formula, symmetry, method, result
Sc6SbAs2Se3, C2/m, r2SCAN meta-GGA, average Bader volume of Sc 11.5 Å³; average Bader volume of Sb 35.0 Å³; average Bader volume of As 30.4 Å³; average Bader volume of Se 30.3 Å³
Cr3NbP6O24, R3, r2SCAN+U, average Bader volume of Cr 6.6 Å³; average Bader volume of Nb 8.7 Å³; average Bader volume of P 2.8 Å³; average Bader volume of O 15.5 Å³